Computed values

| Compound | Space group | Case | Theory | Remark | Defect formation energy [eV] |
|---|---|---|---|---|---|
| SnO | Pmn2_1, #31 | neutral oxygen interstitial, under +2.4% of biaxial strain in the (010) plane, 32-atom cell, Sn-rich | rVV10 | - | 1.7 |
| CrTiHfN3 | Imm2 | neutral Cr vacancy, 30-atom cell, from the pure elements | MACE-MPA-0 (machine-learned potential) | - | -0.2 |
| Y3Sc2InP6 | P3m1, #156 | neutral yttrium vacancy (site 3 of 3), 48-atom cell, from the pure elements | PET-MAD-S 1.6 (machine-learned potential) | - | 6.2 |
| ordered Ba0.5Sr0.5TiO3 | P4mm, #99 | neutral oxygen vacancy (site 3 of 4), 30-atom cell, from the pure elements | MACE-MPA-0+D3(BJ) (machine-learned potential) | - | 5.2 |
| ordered W0.75Mo0.25S1.25Se0.75 | Cm, #8 | neutral sulfur vacancy (site 5 of 5), 24-atom cell, from the pure elements | PBE+D3(BJ) | - | 3.6 |
| Si | - | neutral fluorine interstitial, 32-atom cell, from the pure elements | SevenNet-l3i5 (machine-learned potential) | - | -1.1 |
| HfTiVN3 | P3m1 | neutral Hf vacancy, 24-atom cell, from the pure elements | optB88-vdW | doubtful: it includes the strain energy of another functional's geometry | 1.8 |
| AgCuGa2Se4 | I-4, #82 | neutral copper vacancy, 32-atom cell, from the pure elements | SevenNet-0 (machine-learned potential) | - | 0.2 |
| ordered Hf0.25Zr0.75SiS | I4mm, #107 | neutral silicon interstitial, 24-atom cell, from the pure elements | r²SCAN+rVV10 | doubtful: it includes the strain energy of another functional's geometry | 5.1 |
| infinite-layer CaCuO2 | - | neutral calcium vacancy, 32-atom cell, from the pure elements | PET-OMAD-S (machine-learned potential) | - | 6.9 |
| Mg3NF3 | Pm-3m, #221 | neutral nitrogen interstitial, 28-atom cell, from the pure elements | SevenNet-l3i5 (machine-learned potential) | - | 2.8 |
| Ge2Si | Imma | neutral Si-on-Ge antisite (next to 2 Ge and 2 Si), 30-atom cell, Ge-rich | DFT-PBEsol | - | 0.0 |
| ordered RbCaAs0.5Sb0.5 | P4mm, #99 | neutral arsenic antisite on the antimony site, under +1.5% of biaxial strain in the (001) plane, 24-atom cell, from the pure elements | DFT-PBEsol | - | -0.1 |
| KNbO3 | Amm2 | neutral O vacancy (5-fold site), 30-atom cell, from the pure elements | BLYP | doubtful: it includes the strain energy of another functional's geometry | 4.8 |
| ZrPtGe2 | Pmn2_1, #31 | neutral platinum vacancy, 32-atom cell, from the pure elements | DFT-r2SCAN | doubtful: it includes the strain energy of another functional's geometry | 1.6 |
| W3MoB8 | P3m1 | neutral Mo vacancy, 48-atom cell, from the pure elements | optB88-vdW | doubtful: it includes the strain energy of another functional's geometry | 2.3 |
| La3AgSiS7 | P63 | neutral La interstitial, 24-atom cell, from the pure elements | DFT-PBEsol | - | 1.1 |
| rutile HfO2 | P42/mnm | neutral O vacancy, 24-atom cell, O-rich | DFT-r2SCAN | - | 7.5 |
| HfSnGe2O8 | Cmm2, #35 | neutral oxygen vacancy (site 2 of 4), 24-atom cell, from the pure elements | LAK | doubtful: it includes the strain energy of another functional's geometry | 5.2 |
| TaW7N8 | Pm, #6 | neutral nitrogen vacancy (site 8 of 8), 32-atom cell, from the pure elements | MACE-MPA-0 (machine-learned potential) | - | 1.5 |
| MgO | - | neutral oxygen vacancy, 54-atom cell, O-rich | MACE-MPA-0 (machine-learned potential) | - | 7.4 |
| TiSn2S4Se2 | P3m1, #156 | neutral titanium interstitial, 36-atom cell, from the pure elements | r²SCAN+D3(BJ) | - | -1.9 |
| Rh3IrO8 | C2/m, #12 | neutral rhodium vacancy (site 2 of 2), 24-atom cell, from the pure elements | MACE-MPA-0 (machine-learned potential) | - | 4.1 |
| Hf2GaSb3 | P-4m2, #115 | neutral antimony antisite on the hafnium site, 24-atom cell, from the pure elements | DFT-PBE | doubtful: it includes the strain energy of another functional's geometry | 3.4 |
| hexagonal close-packed Al | - | neutral aluminum interstitial, 48-atom cell, from the pure elements | MACE-MPA-0 (machine-learned potential) | - | 2.2 |
| ZrTi2N3 | I4/mmm, #139 | neutral titanium antisite on the zirconium site, 30-atom cell, from the pure elements | PET-OMAD-S (machine-learned potential) | - | -0.1 |
| LaYO3 | P3m1, #156 | neutral oxygen interstitial, 30-atom cell, from the pure elements | DFT-PBE | doubtful: it includes the strain energy of another functional's geometry | 0.8 |
| GeBiSbSe4 | - | neutral bismuth antisite on the antimony site in a sheet, 28-atom cell, from the pure elements | rev-vdW-DF2 | - | -0.3 |
| ordered Sr0.5Ca0.5AlO3 | P4/mmm, #123 | neutral oxygen vacancy (site 2 of 2), 30-atom cell, from the pure elements | AM05 | doubtful: it includes the strain energy of another functional's geometry | 0.2 |
| ordered In0.25Ga0.75P0.75As0.25 | P3m1, #156 | neutral arsenic vacancy, 32-atom cell, from the pure elements | DFT (LDA) | doubtful: it includes the strain energy of another functional's geometry | 3.2 |
| Ta5NbN6 | Pm, #6 | neutral niobium antisite on the tantalum site (site 4 of 5), 24-atom cell, from the pure elements | DFT-r2SCAN | - | 0.0 |
| MoSSe | P-6m2 | neutral S interstitial, 24-atom cell, from the pure elements | PET-OMat-S (machine-learned potential) | doubtful: it includes the strain energy of another functional's geometry | 2.7 |